[HSE06-D3//r²SCAN+rVV10] Si2H6 on hydroxylated m-HfO2 (-111) with 2.3 on-top OH, 2.3 bridging OH and 2.3 co-adsorbed H2O molecules per nm², coverage 0.76 per nm², intact (remark: not checked against measurements): adsorption energy (negative if bound) = -0.65 eV
[RPA+rSE@PBEsol//r²SCAN+rVV10] AlMe2Cl adsorbed on chlorinated rutile TiO2(110), with 2.6 terminal Cl and 2.6 bridging Cl per nm², coverage 0.87 per nm², intact (remark: not checked against measurements; depends on the slab's thickness; counts from the monomer, though the vapour can be largely dimers; at best metastable, as a reacted form is lower in r2SCAN+rVV10): adsorption energy (negative if bound) = -2.12 eV
[r²SCAN+rVV10 in VASP] HfCl4 adsorbed on GaAs(110) with one OH on each top Ga and one H on each top As, coverage 0.74 per nm², intact (remark: not checked against measurements; the surface is metastable, as it has a lower form; at best metastable, as a reacted form is lower in r2SCAN+rVV10): adsorption energy (negative if bound) = -1.79 eV
[rev-vdW-DF2//r²SCAN+rVV10] EtSH adsorbed on Ge(100)-(2×1), with one OH and one H on each dimer, and every OH on the same side of the row, coverage 0.78 per nm², intact (remark: not checked against measurements): adsorption energy (negative if bound) = -0.59 eV
[HSE06-D3//r²SCAN+rVV10] Mo(NtBu)2(NMe2)2 adsorbed on α-cristobalite SiO2(101) with 2.4 OSiMe3 and 2.4 OH per nm², coverage 0.61 per nm², intact (remark: not checked against measurements; one of several forms of this termination): adsorption energy (negative if bound) = -0.90 eV
[RPBE//rev-vdW-DF2] CH3NCH2 on the (110) surface of molybdenum (remark: the same calculation in rev-vdW-DF2 missed its lab check): adsorption energy (negative if bound) = -1.60 eV, formation energy (against CH4(g), NH3(g) and H2(g)) = 1.71 eV
[rev-vdW-DF2] SiH3I on the Co/Si-terminated (100) surface of CoSi (remark: this method missed its lab check; some starts fell apart, so it may be short-lived): adsorption energy (negative if bound) = -2.04 eV, formation energy (against SiH4(g), HI(g) and H2(g)) = -2.69 eV
[vdW-DF2] H2Se(ads) on clean Ru(0001), coverage 0.99 per nm², intact (remark: the same calculation in r2SCAN+rVV10 missed its lab check; at best metastable, as a reacted form is lower in r2SCAN+rVV10): adsorption energy (negative if bound) = -0.71 eV